First-principles data

HSE06 run on BaLa2Au2ZnSb4 in I-42d finished: theoretical smallest direct gap = 0.26 eV
HSE06 run on KIrO2 in #166 finished: theoretical smallest direct gap = 3.75 eV